1. gaseous Cu(acac)(thf), name: (acetylacetonato)(tetrahydrofuran)copper: B2GP-PLYP-D3(BJ)//ωB97X-D3(BJ) (remark: not checked against measurements; the double hybrid and the other functionals disagree) ionisation energy (vertical) 7.53 eV
2. gaseous Ti(NMe2)2, name: bis(dimethylamido)titanium: CCSD(T)//ωB97X-D3(BJ) (remark: not checked against measurements) ionisation energy (vertical) 5.82 eV, ionization energy (adiabatic) 5.75 eV, vertical electron affinity EA_v 0.34 eV
3. gaseous V(SiMe3)Cl3, name: trichloro(trimethylsilyl)vanadium: PBE0-D3(BJ)//ωB97X-D3(BJ) (remark: not checked against measurements) ionisation energy (vertical) 8.27 eV, adiabatic ionization potential with rearrangement of the cation 6.54 eV, vertical electron affinity EA_v 2.52 eV, EA (adiabatic) 3.13 eV, first VDE of the corresponding monoanion 3.58 eV
4. gaseous IrCp(vtms), name: (cyclopentadienyl)(vinyltrimethylsilane)iridium: PBE0-D3(BJ)//ωB97X-D3(BJ) (remark: not checked against measurements) ionisation energy (vertical) 6.44 eV, ionization energy (adiabatic) 6.21 eV, adiabatic electron affinity (rearranged anion) 0.82 eV, anion vertical detachment energy (after anion rearrangement) 1.33 eV
5. gaseous Ni(OH)(iPr-amd), name: (N,N'-diisopropylacetamidinato)(hydroxo)nickel: PBE0-D3(BJ)//ωB97X-D3(BJ) (remark: not checked against measurements) ionisation energy (vertical) 7.39 eV, EA (adiabatic) 0.85 eV, first VDE of the corresponding monoanion 1.17 eV
6. gaseous VCl3(NEt2), name: trichloro(diethylamido)vanadium: ωB97M-V//ωB97X-D3(BJ) (remark: not checked against measurements; spin-contaminated) ionisation energy (vertical) 8.66 eV, first VDE of the corresponding monoanion 3.46 eV
7. gaseous WCl5(NHtBu), name: (tert-butylamido)pentachlorotungsten: B2GP-PLYP-D3(BJ)//ωB97X-D3(BJ) (remark: not checked against measurements) ionisation energy (vertical) 9.75 eV, vertical electron affinity EA_v 3.24 eV, EA (adiabatic) 3.50 eV, first VDE of the corresponding monoanion 3.62 eV
8. gaseous HfCl4(NCMe), name: (acetonitrile)tetrachlorohafnium: CCSD(T)//ωB97X-D3(BJ) (remark: not checked against measurements) ionisation energy (vertical) 10.86 eV, ionization energy (adiabatic) 9.78 eV, vertical electron affinity EA_v 0.17 eV, anion vertical detachment energy (after anion rearrangement) 3.47 eV
9. gaseous Rh(SiH3)(CO)3, name: tricarbonyl(silyl)rhodium: CCSD(T)//ωB97X-D3(BJ) (remark: not checked against measurements) ionisation energy (vertical) 8.68 eV, ionization energy (adiabatic) 8.19 eV, vertical electron affinity EA_v 1.13 eV, EA (adiabatic) 1.61 eV, first VDE of the corresponding monoanion 2.33 eV
10. gaseous NiCl2(NCMe), name: (acetonitrile)dichloronickel: r2SCAN-D4//ωB97X-D3(BJ) (remark: not checked against measurements; this method's vertical and adiabatic electronic energies are in an impossible order, so at least one is poor) ionisation energy (vertical) 9.11 eV, ionization energy (adiabatic) 9.31 eV
11. gaseous TaFCl4, name: tetrachlorofluorotantalum: CCSD(T)//ωB97X-D3(BJ) (remark: not checked against measurements) ionisation energy (vertical) 11.55 eV, ionization energy (adiabatic) 10.55 eV, vertical electron affinity EA_v 1.84 eV, EA (adiabatic) 2.51 eV, first VDE of the corresponding monoanion 2.81 eV
12. gaseous BMe3(PMe3), name: trimethyl(trimethylphosphine)boron: PBE0-D3(BJ)//ωB97X-D3(BJ) (remark: not checked against measurements) ionisation energy (vertical) 8.75 eV, ionization energy (adiabatic) 7.98 eV
13. gaseous NbCl5(thf), name: pentachloro(tetrahydrofuran)niobium: ωB97M-V//ωB97X-D3(BJ) (remark: not checked against measurements) ionisation energy (vertical) 10.44 eV, ionization energy (adiabatic) 9.40 eV, vertical electron affinity EA_v 2.67 eV, EA (adiabatic) 3.08 eV, first VDE of the corresponding monoanion 3.30 eV
14. gaseous TiH(vinyl)3, name: hydridotrivinyltitanium: r2SCAN-D4//ωB97X-D3(BJ) (remark: not checked against measurements) ionisation energy (vertical) 8.77 eV, adiabatic ionization potential with rearrangement of the cation 5.68 eV, adiabatic electron affinity (rearranged anion) 0.89 eV, anion vertical detachment energy (after anion rearrangement) 1.47 eV
15. gaseous NbMe5, name: pentamethylniobium: CCSD(T)//ωB97X-D3(BJ) (remark: not checked against measurements) ionisation energy (vertical) 9.03 eV, ionization energy (adiabatic) 7.96 eV, vertical electron affinity EA_v 0.60 eV, EA (adiabatic) 0.96 eV, first VDE of the corresponding monoanion 1.17 eV
16. gaseous La(OEt)3, name: triethoxolanthanum: B2GP-PLYP-D3(BJ)//ωB97X-D3(BJ) (remark: not checked against measurements) ionisation energy (vertical) 9.11 eV, ionization energy (adiabatic) 8.15 eV, vertical electron affinity EA_v 0.36 eV, EA (adiabatic) 0.46 eV, first VDE of the corresponding monoanion 0.58 eV
17. gaseous Mg(OH)(acac), name: (acetylacetonato)(hydroxo)magnesium: B2GP-PLYP-D3(BJ)//ωB97X-D3(BJ) (remark: not checked against measurements) ionisation energy (vertical) 9.01 eV, ionization energy (adiabatic) 8.57 eV, EA (adiabatic) 0.20 eV, first VDE of the corresponding monoanion 0.49 eV
18. gaseous Co(CO)(NO)(py), name: carbonyl(nitrosyl)(pyridine)cobalt: r2SCAN-D4//ωB97X-D3(BJ) (remark: not checked against measurements) ionisation energy (vertical) 6.65 eV, ionization energy (adiabatic) 6.71 eV, vertical electron affinity EA_v 1.02 eV, EA (adiabatic) 1.33 eV, first VDE of the corresponding monoanion 1.40 eV
19. gaseous NiH(iPr-amd), name: (N,N'-diisopropylacetamidinato)hydridonickel: r2SCAN-D4//ωB97X-D3(BJ) (remark: not checked against measurements) ionisation energy (vertical) 7.35 eV, vertical electron affinity EA_v 0.80 eV, EA (adiabatic) 0.97 eV, first VDE of the corresponding monoanion 1.26 eV
20. gaseous Pt(CO)3(SMe2), name: tricarbonyl(dimethyl sulfide)platinum: r2SCAN-D4//ωB97X-D3(BJ) (remark: not checked against measurements) ionisation energy (vertical) 7.90 eV, ionization energy (adiabatic) 7.45 eV, AEA to a weakly bound anionic complex of fragments 1.33 eV, VDE (anion optimizes to a loose complex of fragments) 1.82 eV
21. gaseous Zn(NCO)2, name: bis(isocyanato)zinc: B2GP-PLYP-D3(BJ)//ωB97X-D3(BJ) (remark: not checked against measurements; this method's vertical and adiabatic electronic energies are in an impossible order, so at least one is poor) ionisation energy (vertical) 10.77 eV, ionization energy (adiabatic) 10.96 eV
22. gaseous As(SMe)3, name: tris(methanethiolato)arsine: PBE0-D3(BJ)//ωB97X-D3(BJ) (remark: not checked against measurements) ionisation energy (vertical) 8.20 eV, ionization energy (adiabatic) 7.90 eV, EA (adiabatic) 0.45 eV, first VDE of the corresponding monoanion 1.63 eV
23. gaseous Te(NEtMe)2, name: bis(ethylmethylamido)tellurium: CCSD(T)//ωB97X-D3(BJ) (remark: not checked against measurements) ionisation energy (vertical) 7.79 eV
24. gaseous Te(NHMe)(NEtMe), name: (ethylmethylamido)(methylamido)tellurium: r2SCAN-D4//ωB97X-D3(BJ) (remark: not checked against measurements) ionisation energy (vertical) 7.55 eV, EA (adiabatic) 0.62 eV, first VDE of the corresponding monoanion 1.56 eV